* monoclinic ZrO2, Zr-site vacancy (V_Zr), charge -3, spin 1/2, about C1 symmetry, nucleus: Zr with 7 O at 2.06 to 2.28 Å, 4.08 Å from the atom with the most spin: PBEsol on HSE06 geometries (remark: this charge is never the stable one; the isotropic part lacks core polarization) axial ⁹¹Zr hyperfine coupling b (A∥ = a + 2b) -4.22 MHz